DFT results

HSE06 predicts that B2 InRh has a DOS within ~0.4 eV of EF of 0.402 states/eV per atom.

HISS gives an iridium atom occupying a ruthenium lattice site (Ir_Ru) in AgNiRu2 in Cmmm (1-in-18 replacement) (remark: doubtful: the cells may differ in a second way, such as a distortion that only some of them made, so their differences needn't come from the stated change) a DOS within ~0.4 eV of EF of 0.564 states/eV per atom.